LaCr2B6 (Immm) by r²SCAN -> shear modulus 188 GPa, Young's modulus 426 GPa, Poisson ratio 0.13, density 5.85 g/cm³, hydrostatic bulk modulus 192 GPa, universal anisotropy index 0.17
MoNi4Rh (C2/m) by r²SCAN -> resistivity times mean free path along worst axis 11.4 ×10⁻¹⁶ Ω m², spin polarisation of current 6 %
RbUOBr4 (C2/m) by r2SCAN+rVV10 -> nearest neighbours (U–O) 2.06 Å, nearest neighbours (U–Br) 2.73 Å, nearest neighbours (Rb–Br) 3.47 Å
Ca2AgZn3Al4 (P-4m2) by r²SCAN -> states at the Fermi level per eV per atom of its element (Ca 3d) 0.38, states at the Fermi level per eV per atom of its element (Ag 4d) 0.074, states at the Fermi level per eV per atom of its element (Zn 3d) 0.012, states at the Fermi level per eV per atom of its element (Al 3p) 0.49
UH2I3 (C2/m) by r2SCAN+rVV10 -> formation energy -0.75 eV per atom
BaScCr2O8 (P-3m1) by r2SCAN+U -> mean Bader charge (Ba) 1.69 e, mean Bader charge (Sc) 2.16 e, mean Bader charge (Cr) 2.17 e, mean Bader charge (O) -1.02 e
Cd2Mn2O7 (P-1) by r2SCAN+U -> nearest neighbours (Mn–O) 1.66 Å, nearest neighbours (Cd–O) 2.22 Å
BaMgSn6 (P4/mmm) by r²SCAN -> states at the Fermi level per eV per atom of its element (Ba 5d) 0.47, states at the Fermi level per eV per atom of its element (Sn 5s) 0.096, states at the Fermi level per eV per atom of its element (Sn 5p) 0.50